DFT results

HSE06 on r2SCAN+rVV10 geometries gives HfO₂ in the centrosymmetric, antipolar orthorhombic Pbca structure (epitaxially strained to the (011) plane of the polar phase at -3% biaxial strain, in its own lowest-energy orientation) (remark: not checked against measurements) an E_HOMO − E_HOMO(polar Pca2_1 film), anion-aligned of -0.18 eV and a conduction-band offset relative to the polar Pca21 film (anion-aligned) of -0.14 eV. HSE06 on r2SCAN+rVV10 geometries gives Ba-doped, O-deficient tetragonal HfO₂ (P42/nmc) with Ba on 3.12% of cation sites and compensating vacancies on 1.56% of O sites (0% biaxial strain relative to the polar phase's (001) plane, lowest-energy orientation for this phase, one Hf₃₁BaO₆₃ SQS cell) (remark: not checked against measurements; the tetragonal cell is distorted, and is tetragonal only on average) an E_HOMO − E_HOMO(polar Pca2_1 film), anion-aligned of -0.09 eV and a conduction-band offset relative to the polar Pca21 film (anion-aligned) of 0.28 eV. HSE06 on r2SCAN+rVV10 geometries gives the antipolar Pbca phase of ZrO₂ with Sr substituted on 3.12% of the cation sites and 1.56% of the O sites vacant for charge compensation (+1% biaxial strain relative to the polar phase's (001) plane, lowest-energy orientation for this phase, one Zr₃₁SrO₆₃ SQS cell) (remark: not checked against measurements) an E_HOMO − E_HOMO(polar Pca2_1 film), anion-aligned of -0.11 eV and a conduction-band offset relative to the polar Pca21 film (anion-aligned) of 0.24 eV. HSE06 on r2SCAN+rVV10 geometries predicts that the antipolar Pbca phase of Hf₀.₅Zr₀.₅O₂ with Sc substituted on 6.25% of the cation sites and 1.56% of the O sites vacant for charge compensation (+2% biaxial strain relative to the polar phase's (111) plane, lowest-energy orientation for this phase, one Hf₁₅Zr₁₅Sc₂O₆₃ SQS cell) (remark: not checked against measurements) has an E_HOMO − E_HOMO(polar Pca2_1 film), anion-aligned of -0.07 eV and a conduction-band offset relative to the polar Pca21 film (anion-aligned) of 0.08 eV. HSE06 on r2SCAN+rVV10 geometries predicts that tetragonal (P42/nmc) Hf0.5Zr0.5O2 with La on 6.25% of the cation sites and compensating vacancies on 1.56% of the O sites (clamped to the polar phase's (111) plane at +2% biaxial strain, in its own lowest orientation, one quasi-random Hf15Zr15La2O63 cell) (remark: not checked against measurements; the tetragonal cell is distorted, and is tetragonal only on average) has an E_HOMO − E_HOMO(polar Pca2_1 film), anion-aligned of 0.06 eV and a conduction-band offset relative to the polar Pca21 film (anion-aligned) of 0.31 eV.